DFT results

| Formula | Space group | Case | Functional | ΔE vs. the undeformed cell [meV per atom] | Mean in-plane normal stress in the tension-positive convention [GPa] |
|---|---|---|---|---|---|
| CuKCl2 | R-3m, no. 166 | under biaxial strain of +1% in the (0001) plane | SevenNet-l3i5 (machine-learned potential) | 0.160 | 0.067 |
| AlK3P2 | Ibam, no. 72 | under biaxial strain of +2.4% in the (001) plane | PBEsol | 4.484 | 1.012 |